α-Al2O3, Ca–vacancy complex (Ca(Al)–V(O)), charge 0, spin 1/2, about C1 symmetry, nucleus: Al with 5 O at 1.76 to 1.98 Å, 3.79 Å from the atom with the most spin by HSE -> aluminum-27 nuclear quadrupole coupling eQV_zz/h 6.16 MHz, asymmetry parameter η 0.28, net spin within the atom's Voronoi cell 0.081 electrons, site-projected net spin of s character (PAW sphere) 0.003 electrons, site-projected net spin of p character (PAW sphere) 0.009 electrons, d-orbital spin population in the atom's PAW sphere 0.006 electrons
2H-AlN, Ca–Zn complex (Ca(Al)–Zn(Al)), charge -1, spin 1/2, about Cs symmetry, nucleus: Al with 4 N at 1.86 to 1.89 Å, 1.86 Å from the atom with the most spin, mean of 2 alike by HSE -> aluminum-27 nuclear quadrupole coupling eQV_zz/h -4.13 MHz, asymmetry parameter η 0.71, net spin within the atom's Voronoi cell -0.002 electrons, site-projected net spin of s character (PAW sphere) -0.003 electrons, site-projected net spin of p character (PAW sphere) -0.006 electrons, d-orbital spin population in the atom's PAW sphere 0.004 electrons